Simulation summary

Task: estimate the HSE06@PBE result for NaCl-type BrLi.
Answer: calculated electronic band gap 6.0 eV
When BrLi (Fm-3m) is measured, the band gap is 7.9 eV.

Q: What does GGA-PBEsol give for BGaP₄Y₂ (space group Pm)?
A: The d_avg (P site to first-shell neighbours) is 2.147 angstrom.